DFT results

Formula & System & Method & Remark & Quadrupole coupling C_Q of ⁷¹Ga [MHz] \\
\hline
amorphous InGaZnO$_4$ generated with a cooling rate of 3 K/ps & Ga atom (bonded to 5 O; to 6 O without the defect; 2.06 Å from the defect) at an O vacancy (charge 0; the missing O was bonded to 2 In, 1 Ga and 1 Zn; nearest metals Zn at 1.5 Å, In at 1.9 Å, Ga at 2.1 Å, In at 3.0 Å and Ga at 3.6 Å) & HSE06 on r²SCAN geometries & such values missed their lab check; a learned potential made the glass; includes a lasting rearrangement of the glass; the sign means little, as η is near 1 & -17.8 \\